Computed values

We ran HSEsol on Ag3CuIn3 (space group P63/mmc) and found that its calculated band gap is 0.00 eV.

We ran MACE-MPA-0 (machine-learned potential) on La3Au2 (space group Fmmm) and found that its bulk modulus is 47 GPa.

When Zn substituting for Si in Cu2HgSiSe4 (space group Pmn21) (1 in 4) is calculated with HSE06, the calculated widest gap near the Fermi level is 0.972 eV and the calculated gap between filled and empty levels is 0.000 eV.

We ran HSE06 on a neutral cadmium antisite on the tellurium site (Cd_Te) (next to 4 Cd) in Cd5MgTe6 (space group P2) (24-atom host supercell) and found that its calculated widest gap near the Fermi level is 0.295 eV and its calculated gap between filled and empty levels is 0.295 eV.

We ran MACE-MPA-0 (machine-learned potential) on FePdCo3 (space group Cmcm) and found that its formation energy is 0.04 eV per atom.

When HfNbPd (space group P4/nmm) is calculated with MACE-MPA-0 (machine-learned potential), the formation energy is -0.47 eV per atom.

We ran r²SCAN on PdCu7Sr8 (space group Amm2) (short dopant–dopant distance) and found that its shortest distance between the two Pd atoms is 2.705 Å.

We ran optPBE-vdW on a lead substitutional on indium (Pb_In) in Ga3InIr4La2 (space group P-4m2) (substituted fraction x = 1/4) and found that its density of states within about 0.4 eV of the Fermi level is 0.498 states/eV per atom.

We ran SCAN+rVV10 on a magnesium substitutional on indium (Mg_In) in InAgZr6 (space group Pm-3) (substituted fraction x = 1/4) and found that its density of states within about 0.4 eV of the Fermi level is 0.959 states/eV per atom.

We ran r²SCAN on a (001)-oriented surface of Ga3Ag3Ca (space group P21/m) (film thickness 8.9 Å) and found that its mean distance to the nearest neighbour is 2.727 Å, its distance between the film's outermost nuclei is 7.655 Å and its shortest distance between two atoms is 2.591 Å.

We ran r²SCAN+SOC on a neutral Ga vacancy in BaZn3Ga (space group I4mm) (25-atom cell, from the pure elements) and found that its formation energy is 0.96 eV.

When the (010) surface of SiGe (space group P21/m) (5.9 Å film, hydrogen-capped) is calculated with HISS, the calculated band gap is 2.42 eV. As measured, Si0.5Ge0.5 (alloy, amorphous) has an optical gap of 1.43 eV (film, hydrogenated a-Si,Ge:H, about 50 at.% Ge, magnetron sputtered, Tauc plot).